Simulation summary

PBEsol+U gives BCuSeTe (space group Cc) a lowest zone-centre optic mode frequency (negative when imaginary) of 68.67 cm^-1, a mean high-frequency relative permittivity of 9.876 and a polarization-averaged long-wavelength refractive index of 3.143.
r²SCAN+D3(BJ)-ATM+SOC gives Cd2Hg2S5Zn (space group R3m) a V/N of 24.0 A^3/atom.
PET-OMAD-S (machine-learned potential) gives wurtzite zinc telluride an enthalpy of formation of -0.40 eV per atom. Measurements on ZnTe (zincblende (B3), F-43m) find a formation enthalpy of -120 kJ/mol (298 K).
HSE03 gives Rh2In3 (space group P-3m1) (at 8 GPa) a V/N of 18.1 A^3/atom.
HSE06 predicts that RbK2NaBr4 (space group P2/m) has a theoretical minimum direct band gap of 5.270 eV, a directionally averaged hole effective mass (harmonic mean) of 1.347 m₀, a G_VRH of 7.86 GPa, a Hill Young's modulus E_H of 20.02 GPa, a Hill-averaged Poisson ratio of 0.273 and a longitudinal acoustic velocity (polycrystalline average) of 2.939 km s⁻¹.
PBEsol gives CuLa2Si2Zn (space group P-6m2) a near-Fermi-level density of states (DOS, window half-width ≈ 0.2 eV) of 0.881 states/eV per atom, a G_VRH of 46.52 GPa, a Hill Young's modulus E_H of 117.9 GPa, an elastic stiffness constant C11 of 162.1 GPa, an elastic stiffness constant C12 of 50.21 GPa and an elastic stiffness constant C13 of 60.84 GPa.
HSE06 predicts that F6IrNa (space group R-3) (+1.5% uniaxial deformation along [1-100]) has a largest on-site spin moment of 1.400 μB.
r²SCAN+rVV10 predicts that VCr3B2 (space group Fmm2) has a V/N of 9.5 A^3/atom.
r²SCANh gives Al5N6Sc (space group P3m1) (+3% isotropic strain within the (0001) plane) a theoretical minimum direct band gap of 4.272 eV.
PBEsol predicts that zinc-blende ZnO (+1.6% equibiaxial strain in (110), other strain components zero) has a strain energy of 4.515 meV/atom and an average in-plane stress (tensile positive) of 4.960 GPa.
LDA gives KSe3Tl (space group Cmc21) (remark: doubtful: it includes the strain energy of another functional's geometry) an enthalpy of formation of -0.47 eV per atom.
LDA gives Al2Ga3P3Se3 (space group Pm) (remark: doubtful) an effective mass of electrons of 0.23 m₀.
r²SCAN+rVV10 gives Mo3SSe3Te2 (space group Cm) a mean bond length at the S site for 3-fold coordination of 2.405 angstrom and a mean bond length at the Te site for 3-fold coordination of 2.720 angstrom.
r²SCAN gives CuGaTe4Zn2 (space group I-42m) a ρ of 5.754 g/cm³, a ⟨d_NN⟩ of 2.603 angstrom, a unit-cell edge length a of 6.074 angstrom, a unit-cell edge length c of 12.12 angstrom and an average nearest-neighbor distance at the 4-coordinate Zn site of 2.644 angstrom.
mBEEF gives CdCs3H5 (space group I4/mcm) a V/N of 27.1 A^3/atom.
PBEsol+SOC predicts that BaCu3O4 (space group Cmmm) (+3% biaxial strain in the (010) plane) has a near-Fermi-level density of states (DOS, window half-width ≈ 0.2 eV) of 0.348 states/eV per atom, a largest on-site spin moment of 0.201 μB and a maximum magnitude of the site-projected orbital moment of 0.038 μB.